## Co2IrSi3 (P4/mmm), on the lattice of Ru2IrSi3
LDA (VWN) results
net spin moment: 0.13 Bohr magnetons per atom

## Zn3CoN (P4/mmm)
PBEsol results
net spin moment: 0.11 Bohr magnetons per atom

## NiSiO3 (R-3), -0.75% axial strain in the [0001] direction
r2SCAN results
net spin moment: 0.40 Bohr magnetons per atom

## CuZnHgBO4 (I-4)
AM05+U results
net spin moment: 0.01 Bohr magnetons per atom

## TiIrCoAl (F-43m), at a pressure of 12 GPa
WC results
net spin moment: 0.24 Bohr magnetons per atom

## Sn2CrMoS8 (P3m1)
LDA+SOC results
remark: not the ground state
net spin moment: 0.01 Bohr magnetons per atom

## Ni8Ga (I4/mmm)
r2SCAN+rVV10 results
net spin moment: 0.47 Bohr magnetons per atom

## B20 MnSi, +1.5% isotropic strain within the (001) plane
PBEsol results
net spin moment: 0.47 Bohr magnetons per atom
expt.: unstrained MnSi (P213): saturation moment per atom 0.2 μB (magnetization measurement)

## LaBiRuAlO6 (R3)
r2SCAN+SOC results
net spin moment: 0.10 Bohr magnetons per atom

## Sc2MnNbO7 (Cm)
r2SCAN results
net spin moment: 0.36 Bohr magnetons per atom

## MoGaO3 (P21/m)
PBEsol results
remark: not the ground state
net spin moment: 0.60 Bohr magnetons per atom

## Fe2Co3Ge (P-3m1)
rev-vdW-DF2 results
net spin moment: 1.65 Bohr magnetons per atom

## NiC2N2SeS (Cm)
r2SCAN+SOC results
net spin moment: 0.29 Bohr magnetons per atom

## TiAu5 (Cmmm)
r2SCAN results
net spin moment: 0.17 Bohr magnetons per atom

## Cs2MoF5 (P4/mmm), (001)-plane biaxial strain: +1.5%, cell clamped out of plane
PBEsol results
remark: not the ground state
net spin moment: 0.38 Bohr magnetons per atom

## FeIr3 (P63/mmc)
HSE06 results
remark: not the ground state
net spin moment: 0.95 Bohr magnetons per atom

## TaVMoS6 (P3m1)
mBEEF results
net spin moment: 0.11 Bohr magnetons per atom

## CrFeCoPb (F-43m)
HISS results
net spin moment: 2.34 Bohr magnetons per atom

## InTi2AlSb4 (R3m)
GAM results
net spin moment: 0.22 Bohr magnetons per atom

## Ba2SrRuO6 (R-3)
AM05 results
remark: not the ground state
net spin moment: 0.20 Bohr magnetons per atom

## Ba2IrNiO6 (Fm-3m)
vdW-DF-C09 results
net spin moment: 0.49 Bohr magnetons per atom

## MnGaSn (I4mm)
mBEEF results
net spin moment: 0.00 Bohr magnetons per atom

## CoAlGe (P4/nmm), +2% isotropic strain within the (110) plane
r2SCAN results
net spin moment: 0.20 Bohr magnetons per atom

## Ca3FeNb2O9 (P-3m1)
vdW-DF results
net spin moment: 0.27 Bohr magnetons per atom